First-principles data

Task: estimate the HSEsol result for the Sc4Ni5Zn (110) surface in P4/mmm (slab thickness = 8.8 Å).
Answer: calculated E_g 0.00 eV

Task: estimate the HSE06 result for InCu5Ga2 in I4/mmm.
Answer: calculated E_g 0.00 eV

Task: estimate the PBEsol result for the plutonium monosilicide (001) surface in Pnma (slab thickness = 8.4 Å).
Answer: calculated E_g 0.00 eV

Task: estimate the r2SCAN result for the Sr2CuP2O8 (001) surface in C2/m (slab thickness = 12.6 Å) (remark: not the ground state).
Answer: calculated E_g 1.39 eV

Q: What does HSE12s give for the In2Al2NP3 (11-20) surface in P3m1 (slab thickness = 3.8 Å)?
A: The calculated E_g is 3.01 eV.

Task: estimate the HSE06 result for the (101) surface of Ni2AuSn in I4/mmm (13.2 Å film).
Answer: calculated E_g 0.00 eV

Task: estimate the PBEsol result for TiVO4 in C2/m (remark: doubtful: the gap is so narrow that the bands may be crossed or inverted).
Answer: calculated E_g 0.06 eV

Q: What does HSE06 give for a (111)-oriented slab of potassium hexachlorotechnetate (ca. 11 Å thick, outermost potassium exchanged for silver)?
A: The calculated E_g is 0.00 eV.

Q: What does HSE06 give for the (0001) surface of RhCu2 in P-3m1 (12.5 Å film)?
A: The calculated E_g is 0.00 eV.

Task: estimate the LDA result for HfZr2N in R-3m.
Answer: calculated E_g 0.00 eV

Q: What does r²SCAN+D3(BJ) give for a freestanding sheet of PbMn2I6 in C2/m (2-layer)?
A: The calculated E_g is 2.38 eV.

Task: estimate the HSE06 result for the TlGeSbBr6 (11-20) surface in P312 (slab thickness = 14.3 Å) (remark: doubtful: the cells may differ in a second way, such as a distortion that only some of them made, so their differences needn't come from the stated change).
Answer: calculated E_g 3.13 eV

Q: What does HSE06 give for the CdSnBi2 (110) surface in I-42d (slab thickness = 4.7 Å)?
A: The calculated E_g is 0.91 eV.

Q: What does r²SCAN+rVV10 give for the (100) surface of BaPdAlSi2 in I-4m2 (8.6 Å film)?
A: The calculated E_g is 0.00 eV.

Q: What does HSE06@PBE give for MgCd2Se2Te in Cmc2_1?
A: The calculated E_g is 1.35 eV.

Task: estimate the HSE06 result for a (100)-oriented slab of CaInN (thickness ≈ 11 Å, indices referred to the ordered cell, Hg substituted for the outermost In).
Answer: calculated E_g 0.00 eV

Q: What does rev-vdW-DF2 give for the PuRh3 (111) surface in Pm-3m (slab thickness = 9.1 Å)?
A: The calculated E_g is 0.00 eV.
Measurements on bulk PuRh3 (AuCu3 type, Pm-3m) find a band gap of 0 eV (metallic, no gap).

Q: What does rMS-RPBEl give for the (11-20) surface of SrMgAu2Zn2 in P-3m1 (9.0 Å film)?
A: The calculated E_g is 0.00 eV.

Task: estimate the LDA result for a freestanding sheet of Hf2TaSe3Te3 in Cm (2-layer).
Answer: calculated E_g 0.00 eV

Q: What does PBEsol give for the BaSbAsO6 (11-20) surface in P312 (slab thickness = 5.1 Å)?
A: The calculated E_g is 2.68 eV.

Q: What does HSE06 give for TaW2Mo in P4mm?
A: The calculated E_g is 0.00 eV.

Task: estimate the LDA result for CoTeI in P21/m.
Answer: calculated E_g 0.28 eV

Task: estimate the r²SCAN+D3(BJ) result for HfZrTaTe4Se2 in Cm.
Answer: calculated E_g 0.00 eV

Q: What does HSE06 give for Mg2CdHgSe4 in Cm?
A: The calculated E_g is 1.88 eV.

Task: estimate the HSE06+D3(BJ) result for TaTe5 in Cmcm.
Answer: calculated E_g 0.00 eV

Q: What does r²SCAN+rVV10 give for the FeCoNi4 (110) surface in Pmm2 (slab thickness = 4.0 Å)?
A: The calculated E_g is 0.00 eV.

Q: What does HSE06 give for the YPt2Cu (100) surface in I4/mmm (slab thickness = 10.2 Å)?
A: The calculated E_g is 0.00 eV.

Task: estimate the r²SCAN0 result for CsMgZn3As3 in Pmm2.
Answer: calculated E_g 1.87 eV

Q: What does r2SCAN give for the (100) surface of Ti6CN3 in P21/m (8.0 Å film)?
A: The calculated E_g is 0.00 eV.

Q: What does r²SCAN+D3(BJ)-ATM give for the CaCuBi (10-10) surface in P-62m (slab thickness = 18.6 Å)?
A: The calculated E_g is 0.00 eV.

Task: estimate the HSE06 result for the (111) surface of TiRh3 in Pm-3m (6.6 Å film).
Answer: calculated E_g 0.00 eV
In experiments on bulk TiRh3 (Pm-3m), the band gap is 0 eV (a metal, no gap).

Q: What does HSE06 give for the Ti6VRh5 (010) surface in Cmmm (slab thickness = 12.9 Å)?
A: The calculated E_g is 0.00 eV.